First-principles data

When the aqueous cleavage of the Si-O bond of Si(CH₂CH₂CF₃)(OH)₂-OSiH₃ (a cluster model of a low-k film or a silane's monolayer) by H₃PO₄ (1 M etchant, 3 more waters treated explicitly, associative channel) is calculated with PBE0-D3(BJ)/SMD//B3LYP-D4 (remark: this method missed its lab check), the Gibbs free energy of association of the separated reactants into the reactant complex at 25 °C is 9.5 kJ/mol, the first transition-state Gibbs energy referenced to infinitely separated reactants (silicon–oxygen bond formation and 2 hydrogen transfers, 25 °C) is 77.7 kJ/mol, the Gibbs free energy change for forming the intermediate adduct from the separated reactants at 25 °C is 69.2 kJ/mol and the G(product complex) − G(separated reactants) at 25 °C is 17.0 kJ/mol.

When the reactant complex of the gas-phase abstraction Sc(Me-amd)3 + OH → Sc(CH3NC(CH2)NCH3)(Me-amd)2 + H2O (doublet; Me-amd: N,N'-dimethylacetamidinate) is calculated with ωB97M-V//ωB97X-D3(BJ) (remark: not checked against measurements), the H_rel (298 K, separated reactants as zero) is -141.3 kJ/mol.